DFT results

| crystal | space group | case | method | remark | result |
|---|---|---|---|---|---|
| bare, unpassivated (101) surface of the anatase polymorph of TiO2 | - | surface Ti atom (bonded to 5 O, and to Cl of the adsorbate; 0.7 Å below the adsorbate-free surface's top heavy atom) beside intact adsorbed AlMe2Cl, surface coverage 0.86 nm⁻² | HSE06 ΔSCF on r2SCAN+rVV10 geometries | its lab check passed, but had no case like this; its calibration, in a metal, may not carry over; less sure, as electrons probably drifted into a level that the hole pulls down; less sure for a transition metal in a compound | BE(Ti 2p3/2) relative to E_vac of the surface prior to adsorption (single-line experimental calibration) 463.67 eV |
| rutile germanium(IV) oxide | P42/mnm | complex formed by a substitutional N impurity at the O site and an O vacancy, charge 0, spin 1/2, about C2v symmetry, nucleus: O with 3 Ge at 1.87 to 1.93 Å, 3.99 Å from the atom with the most spin, mean of 4 alike | r2SCAN on HSE06 geometries | this charge is never the stable one | ¹⁷O quadrupolar coupling constant C_Q 7.62 MHz; Voronoi spin population of the atom 0.018 electrons |
| clean nickel (111) surface | - | ordered monolayer of the alkyne C20H38 (R-C≡CH → RCC* + ½ H2, R = octadecyl), 4.81 molecules/nm², 1 per cell | BEEF-vdW on rev-vdW-DF2 geometries | not checked against measurements | ΔE_rxn per molecule (vs uncoated surface + gas, negative if favourable) -2.24 eV; work function of the surface without the monolayer 5.27 eV |
| low-cristobalite SiO2(101) (single-silanol coverage: 4.9 nm⁻²) | - | band of the bend of OH bonded to Si (mixed with the motion of the slab's own bonds; the lower in wavenumber of 2 such; one mode per cell) at the reacting site after the step Mo(CO)6 → Mo(CO)5* + CO, 1.6 nm² surface cell | PBEsol | not checked against measurements; the product may have lower forms; less sure, as it couples to atoms that were held | per-cell infrared absorption intensity for light polarized normal to the surface 36 km/mol |
| amorphous oxide with a metal composition of In:Ga:Zn = 2:1:1 | - | O atom (bonded to 4 In; 2.72 Å from the defect) at an O vacancy holding one H (charge +1; as H on metal; the missing O was bonded to 3 In; nearest metals In at 1.9 Å, In at 2.1 Å, In at 2.3 Å, In at 3.1 Å and Ga at 3.3 Å) | r²SCAN | not checked against measurements; a learned potential made the glass; without the cell's charged background, about 0.2 eV higher per unit of positive charge; with the core hole its sign may differ | ΔE_B(O 1s, initial state) with respect to the pristine-film O average -0.07 eV; initial-state contribution to the O 1s binding energy shift, referenced to the same atom with no defect present 0.17 eV |
| titanium(III) nitride (TiN) | Fm-3m | ordered alloy with Si on 1 of 8 Ti sites, neutral Ti7SiN8 cell of symmetry Fm-3m, in tension along [100], other stresses relaxed | r²SCAN | past the peak, where the crystal may have given way | true stress in tension at 14.1% strain 27.2 GPa |
| GeAsSe | Pnna | interstitial P atom | DD-RSH-CAM | the guest may have taken a host atom's site | closest phosphorus–arsenic distance, charge state +1 2.34 Å |
| alpha-AlF3 (01-12) slab with one surplus AlF3 formula unit on the surface | - | ligand transfer F* + Zn(acac)2 → acac* + ZnF(acac), which hands acac to the added Al atom (originally bonded to 5 F), 1.92 nm² supercell | RPBE//r2SCAN+rVV10 | not checked against measurements; the product has a lower form | ΔE_rxn (separated reactants → separated products) 0.49 eV |
| titanium (Ti) | P63/mmc | Cd on Ti's site at the I2 stacking fault on (0001) | r²SCAN | this method probably overstates the magnetism | nearest-neighbour distance of Cd at the site closest to the fault plane 2.95 Å; shortest bond length of Cd in the bulk-like region away from the fault 2.916 Å; defect relaxation volume away from the fault, in the bulk-like region 2.4 Å^3 |
| Al4Sb3As | P-43m | interstitial Cr atom, ordered alloy, at the chemical-potential limit that minimizes the defect formation energy, μ_Cr = -0.13 eV referenced to the element | r2SCAN+rVV10 with HSE06 band edges | a lower state may be missing; the defect may not keep this charge in a larger cell; an unsure finite-size correction; not checked against measurements | defect formation energy ΔH_D,q (q = +3, E_F = E_V) 0.81 eV |
| amorphous Ga-Zn oxide (Ga:Zn = 2:1) | - | Ga atom (neighbours O at 1.84, 1.84, 1.84 and 1.92 Å; nearest metal Ga at 3.03 Å; 4.82 Å from the defect) at an O vacancy (charge +1; the missing O was bonded to 2 Ga and 1 Zn; nearest metals Ga at 1.7 Å, Ga at 1.8 Å, Zn at 2.1 Å, Zn at 3.1 Å and Ga at 3.3 Å) | LAK on r2SCAN geometries | not checked against measurements; a learned potential made the glass; the isotropic part lacks core polarization; this form is never the stable one in HSE06 | ⁶⁹Ga isotropic hyperfine coupling constant 82.2 MHz; ⁶⁹Ga principal HFCC (smallest in magnitude) 80.1 MHz; intermediate-magnitude principal value of the ⁶⁹Ga hyperfine tensor 80.4 MHz; ⁶⁹Ga hyperfine coupling A_zz (largest-magnitude principal value) 86.2 MHz |
| cubic Sc2O3 | Ia-3 | interstitial N | r²SCAN | - | Q_Bader(N), q = +3 0.43 e; Q_Bader(N), q = +2 0.10 e; Q_Bader(N), q = 0 -0.67 e; Q_Bader(N), q = -1 -1.04 e |
| aqueous conversion of [Mn(C2H5O7P2)(OH)(H2O)3]⁻ (octahedral, quintet, ligand bound by 2 phosphoryl O, protonated at alcohol O and phosphoryl O) to [Mn(C2H5O7P2)(OH)(H2O)2]⁻ (square pyramidal, quintet, ligand bound by 2 phosphoryl O, protonated at alcohol O and phosphoryl O) | - | balanced by liquid water; ligand, in any protonation state: 1-hydroxyethane-1,1-diphosphonate | LC-ωPBE-D3(BJ)/SMD//B3LYP-D4 with no outer waters | not checked against measurements | change in standard Gibbs free energy at 25 °C 3.4 kJ mol⁻¹ |
| ZrC | Fm-3m | F trapped at a vacancy of Zr, F next to 5 Zr and 2 C, host C displaced off the lattice sites | r²SCAN | rough, from a coarse k-mesh | V_rel 3.4 Å^3 |
| polar orthorhombic (Pca21) HfO2 with Sr on 3.12% of the cation sites and W on 3.12% of the cation sites | - | stress-free, one quasi-random Hf30SrWO64 cell, single domain, axis 1 the long one and 3 along the polarization as counted from fluorite | HSE06 | not checked against measurements | elastic constant C44 93 GPa; elastic constant C55 79 GPa; elastic constant C66 124 GPa |
| zircon (ZrSiO4) | - | substitutional N impurity at the O site, net spin moment: 1 μB for charge +2, 0 μB for charge +1, metastable defect configuration for charge +1 | HISS + one-dimensional multiphonon theory with HSE06 coupling | one charge is never the lowest (negative U); the same atoms are lower as another defect; such values missed their lab check badly, and real capture can be far faster | direct NMP hole capture cross section, 300 K, charge state +1 2.2e-19 cm² |